Computed values

| Formula | Symmetry | Case | Functional | Remark | Result |
|---|---|---|---|---|---|
| CaRhO₃ | C2/m | - | DFT (r2SCAN) | - | Wulff-averaged surface energy 0.89 J m-2; fraction of the Wulff shape covered by the predominant {hkl} family 37 %; flatness of the Wulff polyhedron 1.24; elongation ratio of the Wulff shape 1.23; sphericity (Wulff construction) 0.91; formation energy of a 5 nm nanoparticle -1.685 eV/atom |
| CuV2O6 | Cmmm | (10-1) surface | DFT (r2SCAN) | - | surface formation energy 0.3 J m-2 |
| CoGa₅(BO₃)₆ | P1̄ | - | DFT (r2SCAN) | - | formation energy -2.3 eV/atom |
| CaCrO₃ | Pnma | - | r2SCAN+U | - | formation energy -2.6 eV/atom |
| SrPt₂O₅ | P4₂/mnm | (100) face, on: cation | DFT (r2SCAN) | with the H2O split | adsorption energy for H₂O bound to a cationic metal or metalloid centre -1.82 eV; ΔΔE_ads(H₂O − NH₃) at a metal/metalloid ion site 0.29 eV |
| CoAlO₃ | P6₃/mmc | (0001) face, non-spin-polarized | DFT (r2SCAN) | - | surface formation energy 1.9 J m-2 |
| NdHSe | P4/nmm | - | r2SCAN+rVV10 | - | formation energy -1.6 eV/atom |
| Y₃In₂Al₃O₁₂ | Ia3̄d | - | DFT (r2SCAN) | - | incompressibility 169 GPa |
| Na3SbO | P-1 | (1-11) surface | DFT (r2SCAN) | - | surface formation energy 0.4 J m-2 |
| Sn(OH)F3 | P21/m | - | hybrid DFT (HSE06) | - | computed VBM–CBM gap 3.6 eV |
| MgZnGaS₃Cl | P2/c | (100) face | DFT (r2SCAN) | - | ionisation energy 7.1 eV |
| CuAl₂TaN₄ | P3̄m1 | - | TASK | - | computed VBM–CBM gap 0.3 eV |
| Li₂NbNi₅Sb₂ | I4/mmm | - | DFT (r2SCAN) | - | ρ 7.19 g cm⁻³; decomposition energy (negative if stable) 63 meV atom⁻¹; crystal binding energy relative to isolated atoms 4.13 eV/atom; DOS at EF 0.55 per eV per atom |
| RbHf₂NbN₄ | P6₃mc | - | DFT (r2SCAN) | - | shear modulus of elasticity 95 GPa; tensile modulus 239 GPa |
| BaCu₄Si | P6̄m2 | (101̄1) face | DFT (r2SCAN) | - | surface formation energy 0.7 J m-2 |
| Y₃NiSn₂ | Pnma | - | DFT (r2SCAN) | the magnetic order is undecided | maximum local magnetic moment 0.10 Bohr magnetons; μ_0M_s 0.06 T; spin polarization ratio at the Fermi energy (absolute value) 4 % |
| Nb₁₁WB₁₂ | Pm | Oᵢ | DFT (r2SCAN) | sensitive to the k-mesh | binding energy (BE) of one additional O atom -0.23 eV |
| BaCaPd4Si4 | P4/nmm | - | DFT (r2SCAN) | - | shear modulus of elasticity 32 GPa; tensile modulus 83 GPa |
| HoSc₃Se | Pbcm | - | r2SCAN, with faces that a learned potential relaxed and DFT didn't | - | nanoparticle formation energy ΔEf at a size of 5 nm, using slab models relaxed only with a machine-learned interatomic potential -0.571 eV/atom |
| Zr₆Sn₁₆RuTaO₄₈ | P3̄1m | - | DFT (r2SCAN) | - | ρ 6.62 g cm⁻³; crystal binding energy relative to isolated atoms 5.52 eV/atom |
| La₅Tl₂ | Pnma | (011) face | DFT (r2SCAN) | - | r2SCAN molecular adsorption energy of CH₄ -0.20 eV |
| Tl₂Mg₇Hg₇Cd₁₆S₃₂ | P4̄2m | - | HSEsol | - | magnetization M 0.0 μB per atom |
| KB₅C | P3₁ | - | r2SCAN+rVV10 | - | atomic volume 10 Å3/atom |
| NaInSiO3 | Cc | - | DFT (r2SCAN) | - | formation energy -2.2 eV/atom |